Simulation summary

1. Ba2InO3F (P4/nmm, no. 129): r²SCAN vibrational free energy F_vib at T = 50 K 41 meV/atom, vibrational free energy F_vib at T = 100 K 37 meV/atom, vibrational free energy F_vib at T = 200 K 20 meV/atom, vibrational free energy F_vib at T = 298 K -8 meV/atom, vibrational free energy F_vib at T = 600 K -133 meV/atom, vibrational free energy F_vib at T = 1000 K -356 meV/atom
2. La3AuGeSe7 (P6_3, no. 173): r2SCAN+rVV10 Se c-axis RMS displacement at 298 K 0.096 Å, r.m.s. amplitude of thermal vibration of Se transverse to the c-axis at T = 298 K 0.095 Å
3. Zn(NO3)2 (Pa-3, no. 205): r²SCAN vibrational free energy F_vib at T = 50 K 104 meV/atom, vibrational free energy F_vib at T = 100 K 102 meV/atom, vibrational free energy F_vib at T = 200 K 91 meV/atom, vibrational free energy F_vib at T = 298 K 75 meV/atom, vibrational free energy F_vib at T = 600 K -6 meV/atom, vibrational free energy F_vib at T = 1000 K -161 meV/atom
4. ordered Mg0.25Zn0.75Se (P-43m, no. 215), holes: HSE06 with spin–orbit coupling Seebeck coefficient (1e+18 cm⁻³ doping, 600 K) 621 μV/K, Seebeck coefficient (1e+19 cm⁻³ doping, 600 K) 423 μV/K, Seebeck coefficient (1e+20 cm⁻³ doping, 600 K) 234 μV/K, Seebeck coefficient (1e+21 cm⁻³ doping, 600 K) 95 μV/K
5. ordered In0.875Al0.125P (F-43m, no. 216), electrons as charge carriers: PBEsol on HSE06 bands carrier drift mobility (300 K) 3100 cm²/Vs, weighted carrier mobility at 300 K 110 cm²/Vs, diffusivity D (T = 300 K) 80 cm²/s, carrier momentum relaxation time τ_m at T = 300 K 210 fs, percentage of resistivity due to acoustic-phonon scattering, rounded to the nearest 5 percent 0.00, 300 K effective mass for conductivity calculations 0.12 m0
6. Bi2MnPdO6 (R3, no. 146): r2SCAN+U and HSE06 maximum e_33 over all directions 3.25 C m⁻², maximum d_33 over all directions 30.4 pC/N, highest shear-mode piezoelectric charge coefficient 55.6 pC/N, magnitude of d_h 21.2 pC/N, max. longitudinal piezo voltage constant g 65.3 mV m/N, (k_t²)_max 16.9 %
7. Ba4Zr3TiO12 (P4/mmm), electrons: HSE06 with spin–orbit coupling Seebeck coefficient (1e+18 cm⁻³ doping, 900 K) -567 μV/K, Seebeck coefficient (1e+19 cm⁻³ doping, 900 K) -368 μV/K, Seebeck coefficient (1e+20 cm⁻³ doping, 900 K) -172 μV/K
8. Ca2InNbO6 (P2_1/c, no. 14), electrons as charge carriers: r2SCAN with spin–orbit coupling maximum power factor divided by relaxation time at 300 K with a Seebeck coefficient magnitude of at least 100 μV/K 8.4 ×10¹⁰ W/(m K² s)